Calculated properties

optB86b-vdW gives B5P2AsBiSb [P1, No. 1] a calculated band gap of 1.00 eV.

r2SCAN+D3(BJ)-ATM predicts that ZrSe5 [Cmcm, No. 63] (uniaxial strain ∥ [001]: -1.6%) has an energy relative to the unstrained cell of 1.558 meV/atom and a uniaxial stress, positive in tension of -1.200 GPa.

r2SCAN+rVV10 predicts that MnV2 [I4/mmm, No. 139] (biaxially strained by -1% in the (110) plane) has a density of states within about 0.2 eV of the Fermi level of 0.460 states/eV per atom, a mean Fermi velocity of 5.248 10⁵ m/s, an energy relative to the unstrained cell of 2.880 meV/atom and a mean in-plane stress, positive in tension of -3.900 GPa.

r2SCAN+D3(BJ) gives Ga2Mg2Se5 [P-3m1, No. 164] (remark: without LO-TO splitting) a highest zone-center phonon frequency of 341 cm⁻¹.

hybrid DFT (HSE06) gives Ag3CrSe4 [P-43m, No. 215] (remark: doubtful: the cell isn't fully relaxed) a calculated band gap of 0.00 eV.

PET-OMAD-S (machine-learned potential) predicts that AlPt2MgCa [I-4m2, No. 119] has a shear modulus (Hill average) of 26.53 GPa, a Young's modulus (Hill average) of 72.70 GPa, an elastic constant C11 of 110.8 GPa, an elastic constant C12 of 71.55 GPa, an elastic constant C13 of 84.40 GPa and an elastic constant C33 of 162.1 GPa.

DFT-PBEsol gives Sr2CsO6I [R-3, No. 148] an elastic constant C33 of 91.38 GPa, an elastic constant C44 of 23.25 GPa, a Poisson's ratio (Hill average) of 0.296, a longitudinal speed of sound in a polycrystal of 4.221 km/s, a transverse speed of sound in a polycrystal of 2.273 km/s and an elastic Debye temperature of 290.3 K.

DFT-PBEsol gives TiRhAl2 [P-6m2] a density of states within about 0.2 eV of the Fermi level of 0.816 states/eV per atom, a mean Fermi velocity of 3.333 10⁵ m/s, a shear modulus (Hill average) of 75.75 GPa, a Young's modulus (Hill average) of 192.2 GPa, an elastic constant C11 of 205.5 GPa and an elastic constant C12 of 80.22 GPa.

DFT (r2SCAN) predicts that ScLaSbTe [R3m, No. 160] has a resistivity at 300 K of 24.1 μΩ cm.

DFT (r2SCAN) gives ScCsO2 [P4/nmm, No. 129] a formation energy of -2.93 eV per atom.

v2-sregTM predicts that YCu2ScO4 [P-3m1, No. 164] (remark: doubtful) has a hole mass (harmonic mean over directions) of 4.831 m_e.

rVV10 gives Al3GaN3P [P3m1, No. 156] a lowest optical phonon at the zone centre (negative if imaginary) of 53.68 cm⁻¹.

PET-OMat-S (machine-learned potential) predicts that ZnAu2Ni [Fm-3m, No. 225] has a lowest optical phonon at the zone centre (negative if imaginary) of 92.33 cm⁻¹.

HSE06+D3(BJ) gives AsSeCl [P2_1/m, No. 11] a mean electron effective mass of 0.49 electron masses.

PET-OMat-S (machine-learned potential) gives Cd6HgTe7 [R3m] a formation energy of -0.42 eV per atom.

DFT (r2SCAN) gives AlCo7 [Fm-3m, No. 225] (+1.5% axial strain along [001] at fixed cross-section) a net magnetic moment of 1.47 μB per atom.

hybrid DFT (HSE06) predicts that Cu2Ta [P6/mmm, No. 191] has an elastic Debye temperature of 364.8 K.

BEEF-vdW predicts that AlTi2N [R3m, No. 160] has a calculated band gap of 0.00 eV. Measurements on AlTi2N (MAX phase, P63/mmc) find a band gap of 0 eV (a metal, no gap).

hybrid DFT (HSE06) predicts that Tl2MgSiS4 [I-42m] has a calculated smallest direct gap of 1.584 eV.

DFT (r2SCAN) predicts that NaLiSrSiO4 [I-4] (-2% biaxial strain in the (001) plane) has a lowest optical phonon at the zone centre (negative if imaginary) of 144.6 cm⁻¹, a mean electronic relative permittivity of 2.812, a long-wavelength refractive index (mean over directions) of 1.677 and a birefringence (extraordinary less ordinary index) of 0.019.

r2SCAN+SOC predicts that Y2AsTe [R3m, No. 160] has a volume of 27.2 Å³ per atom.

hybrid DFT (HSE06) gives AgMg3Ba2 [R-3m, No. 166] a density of states within about 0.2 eV of the Fermi level of 0.801 states/eV per atom.

DFT (r2SCAN) gives ZrPbK2Te4 [P2/m, No. 10] a volume of 35.5 Å³ per atom.

HISS predicts that Sn4AgAu [P4/mmm, No. 123] has a volume of 25.3 Å³ per atom.